{"compound": "Sr₂CaB₂O₆", "space_group": "C2/m", "method": "r2SCAN+D4", "mean electronic dielectric constant ε∞": 3.045, "mean long-wavelength refractive index": 1.745}
{"compound": "NaSbTe₂", "space_group": "C2/m", "method": "r2SCAN+D3(BJ)", "remark": "doubtful", "mean electronic dielectric constant ε∞": 13.97, "mean long-wavelength refractive index": 3.738}
{"compound": "Mg4ZnS4Te", "space_group": "I-4", "method": "r²SCAN", "mean electronic dielectric constant ε∞": 4.407, "mean long-wavelength refractive index": 2.099, "refractive index difference ne − no": -0.002}
{"compound": "NaAlPH", "space_group": "P6₃mc", "system": "at 10 GPa", "method": "AM05", "mean electronic dielectric constant ε∞": 6.313, "mean long-wavelength refractive index": 2.513, "refractive index difference ne − no": -0.363}
{"compound": "ordered CsK₀.₅Rb₀.₅Te", "space_group": "P4̄m2", "method": "r²SCAN", "mean electronic dielectric constant ε∞": 3.263, "mean long-wavelength refractive index": 1.806, "refractive index difference ne − no": 0.000}
{"compound": "HgZn4TeS4", "space_group": "P1", "method": "PBEsol", "remark": "doubtful", "mean electronic dielectric constant ε∞": 7.560, "mean long-wavelength refractive index": 2.750}
{"compound": "ordered ZnTe₀.₇₅Se₀.₂₅", "space_group": "P4̄3m", "method": "PBEsol", "remark": "doubtful", "mean electronic dielectric constant ε∞": 8.790, "direction-averaged lattice contribution to the thermal conductivity at 300 K [W/m-K]": 13.17, "isotopically pure lattice thermal conductivity κ_pure at 300 K, averaged over x, y and z [W/m-K]": 13.61, "mean long-wavelength refractive index": 2.965}
{"compound": "SbAsOS₂", "space_group": "Cmc2₁", "method": "r2SCAN+D3(BJ)", "remark": "doubtful", "mean electronic dielectric constant ε∞": 9.855, "mean long-wavelength refractive index": 3.139}